Simulation summary

At the r²SCAN level, RuIr3Si2 (Pmc21) shows an average QTAIM atomic volume of Ru of 14.3 Å^3, an average QTAIM atomic volume of Ir of 16.6 Å^3 and an average QTAIM atomic volume of Si of 7.9 Å^3.
According to r²SCAN, Ag4AuO4 (#87) has an average QTAIM atomic volume of Ag of 16.2 Å^3, an average QTAIM atomic volume of Au of 15.4 Å^3 and an average QTAIM atomic volume of O of 10.7 Å^3.
According to r²SCAN, Ba2AgCuSe2F2 (#115) has an average QTAIM atomic volume of Ag of 19.5 Å^3, an average QTAIM atomic volume of Ba of 24.4 Å^3, an average QTAIM atomic volume of Cu of 15.3 Å^3, an average QTAIM atomic volume of Se of 29.5 Å^3 and an average QTAIM atomic volume of F of 14.8 Å^3.
At the r²SCAN level, NaMnS2 (#31) shows an average QTAIM atomic volume of Na of 9.1 Å^3, an average QTAIM atomic volume of Mn of 10.7 Å^3 and an average QTAIM atomic volume of S of 28.1 Å^3.
According to r²SCAN, ScMgAuZn (#216) has an average QTAIM atomic volume of Sc of 11.3 Å^3, an average QTAIM atomic volume of Mg of 6.0 Å^3, an average QTAIM atomic volume of Au of 31.9 Å^3 and an average QTAIM atomic volume of Zn of 22.2 Å^3.
At the r²SCAN level, ScFe4Al (#216) shows an average QTAIM atomic volume of Sc of 10.4 Å^3, an average QTAIM atomic volume of Fe of 14.7 Å^3 and an average QTAIM atomic volume of Al of 13.1 Å^3.
At the r²SCAN level, Y2MgPt4Ga3 (#115) shows an average QTAIM atomic volume of Y of 15.5 Å^3, an average QTAIM atomic volume of Mg of 5.7 Å^3, an average QTAIM atomic volume of Pt of 25.9 Å^3 and an average QTAIM atomic volume of Ga of 15.0 Å^3.
According to r2SCAN+rVV10, Rb3LaSc2Se6 (#12) has an average QTAIM atomic volume of Rb of 28.0 Å^3, an average QTAIM atomic volume of La of 21.8 Å^3, an average QTAIM atomic volume of Sc of 11.2 Å^3 and an average QTAIM atomic volume of Se of 37.3 Å^3.
At the r²SCAN level, BaSr2Al4 (Immm) shows an average QTAIM atomic volume of Ba of 29.9 Å^3, an average QTAIM atomic volume of Sr of 24.8 Å^3 and an average QTAIM atomic volume of Al of 37.9 Å^3.
According to r²SCAN, CaGe2 (P63mc) has an average QTAIM atomic volume of Ca of 14.8 Å^3 and an average QTAIM atomic volume of Ge of 27.8 Å^3.
At the r²SCAN level, Mn3Pd5 (#123) shows an average QTAIM atomic volume of Mn of 11.1 Å^3 and an average QTAIM atomic volume of Pd of 17.0 Å^3.
According to r2SCAN+rVV10, Br3Cl (P-1) has an average QTAIM atomic volume of Br of 32.4 Å^3 and an average QTAIM atomic volume of Cl of 28.5 Å^3.
At the r²SCAN level, WMo3Fe8 (P3m1) shows an average QTAIM atomic volume of W of 16.8 Å^3, an average QTAIM atomic volume of Mo of 15.5 Å^3 and an average QTAIM atomic volume of Fe of 11.6 Å^3.
At the r2SCAN+U level, AgV2(PO4)(P2O7) (#15) shows an average QTAIM atomic volume of Ag of 20.6 Å^3, an average QTAIM atomic volume of V of 8.0 Å^3, an average QTAIM atomic volume of P of 2.7 Å^3 and an average QTAIM atomic volume of O of 13.9 Å^3.
According to r²SCAN, ordered ScSe0.5S0.5 (#160) has an average QTAIM atomic volume of Sc of 11.5 Å^3, an average QTAIM atomic volume of Se of 28.3 Å^3 and an average QTAIM atomic volume of S of 24.8 Å^3.
At the r²SCAN level, ditantalum silicide (#140) shows an average QTAIM atomic volume of Ta of 16.0 Å^3 and an average QTAIM atomic volume of Si of 16.1 Å^3.